Calculated properties

CuPS3 in P1 by GGA-PBEsol → energy relative to the C2/m order with 57% unlike pairs 81.36 meV/atom